Computed values

We ran GGA-PBEsol on Au3Cd (Pm-3m) and found that its heat of formation is -0.13 eV atom⁻¹.

We ran GGA-PBEsol on SnTi2SiO8 (Cmm2) and found that its heat of formation is -2.61 eV atom⁻¹.

When Co2NiPt (Cmmm) is calculated with GGA-PBE, the heat of formation is -0.03 eV atom⁻¹.

When Ga3AlN3As (P3m1) is calculated with LDA, the heat of formation is -0.53 eV atom⁻¹.

We ran PBE+D3(BJ) on C6GeSi7 (Imm2) (remark: doubtful: it includes the strain energy of another functional's geometry) and found that its heat of formation is -0.10 eV atom⁻¹.

We ran revPBE on AsGaInP (R3m) (remark: doubtful: it includes the strain energy of another functional's geometry) and found that its heat of formation is -0.24 eV atom⁻¹.

When InNSbTl (P3m1) is calculated with PBE+D3(BJ), the heat of formation is 0.24 eV atom⁻¹.

We ran MACE-MPA-0 (machine-learned potential) on MgO2Zn (Fmm2) and found that its heat of formation is -2.16 eV atom⁻¹.

When Al8Fe4Zr (I4/mmm) (ferromagnetic configuration) is calculated with LDA (remark: doubtful: it includes the strain energy of another functional's geometry), the heat of formation is -0.47 eV atom⁻¹.

We ran LDA on BN2Sc (Pmn21) and found that its heat of formation is -1.62 eV atom⁻¹.

We ran PET-OMat-S (machine-learned potential) on Mo6S8Sn Chevrel phase and found that its heat of formation is -0.67 eV atom⁻¹.

When NiPtSi4 (R-3m) is calculated with GGA-PBE (remark: doubtful: it includes the strain energy of another functional's geometry), the heat of formation is -0.34 eV atom⁻¹.